Computed values

According to rigid-ion Morse (force field), strontium zirconium titanium oxide (Sr2ZrTiO6) [#87] (-0.75% [110] uniaxial strain) has an energy relative to the unstrained cell of 0.491 meV/atom and a uniaxial stress, positive in tension of -1.613 GPa.